{"compound": "MoWNbS6", "space_group": "No. 156", "method": "HSE12", "density of states within about 0.4 eV of the Fermi energy [states/eV per atom]": 0.203}
{"compound": "Ta5Ti5Si6", "space_group": "No. 38", "system": "Ti_Ta^0 defect (next to 5 Si, 4 Ta and 6 Ti), 32-atom cell", "method": "DFT-HSE06", "density of states within about 0.4 eV of the Fermi energy [states/eV per atom]": 0.520}
{"compound": "ZnNi4Ca2P3", "space_group": "No. 21", "method": "DFT (LDA)", "density of states within about 0.4 eV of the Fermi energy [states/eV per atom]": 0.544}
{"compound": "Co9YSi2", "space_group": "No. 141", "system": "Al_Si defect, 1 in 4", "method": "DFT-PBEsol", "density of states within about 0.4 eV of the Fermi energy [states/eV per atom]": 1.207, "near-EF spin polarization [%]": -41.02, "total magnetization of the cell [μB]": 18.61, "highest spin moment of any atom [μB]": 1.150}
{"compound": "Ta2PdTe6", "space_group": "No. 12", "method": "optB88-vdW", "density of states within about 0.4 eV of the Fermi energy [states/eV per atom]": 0.300}
{"compound": "V2Ta Laves phase", "space_group": "No. 227", "system": "Co_V defect, 1 in 16", "method": "DFT-PBEsol", "density of states within about 0.4 eV of the Fermi energy [states/eV per atom]": 0.960}
{"compound": "V3CoGaSe8", "space_group": "R3m", "method": "DFT-PBEsol", "density of states within about 0.4 eV of the Fermi energy [states/eV per atom]": 0.561, "near-EF spin polarization [%]": -18.45, "highest spin moment of any atom [μB]": 0.609}
{"compound": "CuNiRhTa", "space_group": "No. 119", "system": "Ru_Rh defect, 20% Ru", "method": "r2SCAN+SOC", "density of states within about 0.4 eV of the Fermi energy [states/eV per atom]": 0.468}
{"compound": "Ba5RhAu2", "space_group": "Pbam", "system": "neutral Ba vacancy (next to 2 Rh), 32-atom cell", "method": "DFT-r2SCAN", "density of states within about 0.4 eV of the Fermi energy [states/eV per atom]": 0.673}
{"compound": "TiCr2", "space_group": "Fd-3m", "method": "DFT (LDA)", "density of states within about 0.4 eV of the Fermi energy [states/eV per atom]": 0.689}
{"compound": "AlAuLu", "space_group": "No. 157", "system": "Hf_Lu defect, 1 in 9", "method": "HISS", "density of states within about 0.4 eV of the Fermi energy [states/eV per atom]": 0.345}
{"compound": "BaPtPd2Ga4", "space_group": "R-3m", "system": "neutral N interstitial, 32-atom cell", "method": "DFT-HSE06", "density of states within about 0.4 eV of the Fermi energy [states/eV per atom]": 0.297}
{"compound": "Co2CuTe4", "space_group": "No. 141", "system": "P_Te defect, 1 in 16", "method": "DFT-HSE06", "density of states within about 0.4 eV of the Fermi energy [states/eV per atom]": 0.254}
{"compound": "Pt6Ba2BSb", "space_group": "No. 166", "system": "V_Pt^0 defect, 30-atom cell", "method": "DFT-PBEsol", "remark": "doubtful: it relaxed to a cell whose proportions differ from the given one's by over 8%", "density of states within about 0.4 eV of the Fermi energy [states/eV per atom]": 0.419}
{"compound": "CoFeB2", "space_group": "No. 38", "system": "Ni_Co defect, under +2% of biaxial strain in the (100) plane (on the ordered crystal's own axes), 25% Ni", "method": "DFT (LDA)", "density of states within about 0.4 eV of the Fermi energy [states/eV per atom]": 0.605, "near-EF spin polarization [%]": -21.58, "total magnetization of the cell [μB]": 3.501, "highest spin moment of any atom [μB]": 1.109}
{"compound": "Al4IrYSi2", "space_group": "No. 123", "method": "AM05", "density of states within about 0.4 eV of the Fermi energy [states/eV per atom]": 0.317}